Computed values

According to r²SCAN on HSE06 geometries, interstitial Si in 3C-SiC [F-43m] (3C polytype, charge +3, spin 1/2, about C3v symmetry, nucleus: C with 4 Si at 1.87 to 1.89 Å, 6.45 Å from the atom with the most spin, mean of 6 alike) (remark: the cell is far too small for this state; in a test radical the isotropic part was over 25% off the all-electron value) has an A_iso(¹³C) of 16.1 MHz and a ¹³C anisotropic hyperfine parameter b (A∥ = a + 2b) of -0.01 MHz.

According to r²SCAN on HSE06 geometries, the (Al_C + S_C) complex in C [Fd-3m, cubic] (charge 0, spin 1/2, about Cs symmetry, nucleus: C with 4 C at 1.48 to 1.55 Å, 2.64 Å from the atom with the most spin, mean of 2 alike) (remark: in a test radical the isotropic part was over 25% off the all-electron value) has an A_iso(¹³C) of 8.09 MHz and a ¹³C anisotropic hyperfine parameter b (A∥ = a + 2b) of 2.89 MHz.